CuRuW2Nb4 (R-3m, no. 166) was studied in DFT (r2SCAN), where its electronic density of states near the Fermi level (within about 0.4 eV) equals 0.554 states/eV per atom.
A neutral platinum monovacancy (V_Pt) (next to 2 Mo, 6 Ni and 4 Pt) in Ni5Pt6Mo (Cmmm, no. 65) (36-atom host supercell) was studied in DFT-PBEsol, where its electronic density of states near the Fermi level (within about 0.4 eV) equals 1.208 states/eV per atom, its spin polarisation near the Fermi level equals -20.85 %, its M_tot per cell equals 6.431 μ_B and its largest on-site spin moment equals 0.545 μ_B.
Within DFT-PBEsol, a neutral carbon interstitial defect (C_i) in hcp Cd (36-atom host supercell) (remark: doubtful: it relaxed to a cell whose proportions differ from the given one's by over 8%) is found to have an electronic density of states near the Fermi level (within about 0.4 eV) of 0.359 states/eV per atom.
Within SG4, ruthenium-site platinum (Pt_Ru) (4-fold site) in Ga8Ru3Y3 (C2/m, no. 12) (sublattice concentration 1/6) is found to have an electronic density of states near the Fermi level (within about 0.4 eV) of 0.506 states/eV per atom.
Calcium-site hafnium (Hf_Ca) in Rh2CaGe2 (I4/mmm, no. 139) (sublattice concentration 1/5) was studied in r2SCAN+SOC, where its electronic density of states near the Fermi level (within about 0.4 eV) equals 0.393 states/eV per atom.
Pd6Ca2Ge3 (P-62m, no. 189) was studied in DFT (r2SCAN), where its electronic density of states near the Fermi level (within about 0.4 eV) equals 0.454 states/eV per atom.
Within optB88-vdW, 211 MAX phase AlNb2C is found to have an electronic density of states near the Fermi level (within about 0.4 eV) of 0.385 states/eV per atom.
A neutral gold monovacancy (V_Au) in Ga2AuSe4 (P-42m, no. 111) (28-atom host supercell) was studied in DFT (r2SCAN), where its electronic density of states near the Fermi level (within about 0.4 eV) equals 0.228 states/eV per atom.
Within hybrid DFT (HSE06), tantalum-site titanium (Ti_Ta) in NbTaCAs (P63mc, no. 186) (sublattice concentration 1/8) is found to have an electronic density of states near the Fermi level (within about 0.4 eV) of 0.263 states/eV per atom.
Scandium-site tungsten (W_Sc) in NiAs-type ScTe (12.5% W doping) was studied in rev-vdW-DF2, where its electronic density of states near the Fermi level (within about 0.4 eV) equals 0.726 states/eV per atom.
Within r2SCAN+D3(BJ)-ATM+SOC, Al substituting for Ga in LaRh2GaGe (I4mm) (1 in 5) is found to have an electronic density of states near the Fermi level (within about 0.4 eV) of 0.471 states/eV per atom.
Within hybrid DFT (HSE06), Ta6Mo5Co (Immm) is found to have an electronic density of states near the Fermi level (within about 0.4 eV) of 0.472 states/eV per atom.
Within DFT-PBEsol, a neutral oxygen monovacancy (v_O) (site 1 of 3) in V3Zn2O8 (C2/m, no. 12) (26-atom host supercell) is found to have an electronic density of states near the Fermi level (within about 0.4 eV) of 0.443 states/eV per atom, a spin polarisation near the Fermi level of 47.96 %, a M_tot per cell of 1.998 μ_B and a largest on-site spin moment of 0.911 μ_B.
Within DFT (r2SCAN), Cu4Ag (C2/m, no. 12) is found to have an electronic density of states near the Fermi level (within about 0.4 eV) of 0.268 states/eV per atom.
A neutral Sn vacancy (site 1 of 2) in Ir5In2Sn5 (I4mm) (36-atom cell) was studied in DFT-PBEsol (remark: doubtful: the average over energy may be far from the value at the Fermi level itself, and can even change the other way), where its electronic density of states near the Fermi level (within about 0.4 eV) equals 0.412 states/eV per atom.
A neutral H interstitial in CsRbHgF6 (P3m1) (27-atom cell) was studied in M11-L (remark: doubtful: the cells may differ in a second way, such as a distortion that only some of them made, so their differences needn't come from the stated change), where its electronic density of states near the Fermi level (within about 0.4 eV) equals 0.408 states/eV per atom.